Computed values

r²SCAN+rVV10//rev-vdW-DF2 gives the formation of adsorbed 1,3-cyclohexadiene and H* from cyclo[CH₂CH₂CH₂CHCHCH]* on Ru(101̄1) (chd: 1,3-cyclohexadiene) (remark: not checked against measurements) a reaction energy (each species adsorbed separately) of -0.61 eV.